Si dangling bond backed by two C and one N near the nitrided SiO<sub>2</sub>/4H-SiC(11-20) interface, 0.6 Å into the 4H-SiC from interface 1, total charge 0, reaction: Si-H + H2O → Si-OH + H2 by HSE06 (remark: one path at one site in one model; not checked against measurements) → ΔE<sub>IS</sub> relative to a lone neutral passivated DB and H<sub>2</sub>O gas 0.55 eV, E<sub>TS</sub> − [E(neutral passivated site) + E(H<sub>2</sub>O, gas)] 1.65 eV, final-state energy relative to the isolated neutral passivated site and gas-phase H<sub>2</sub>O 0.21 eV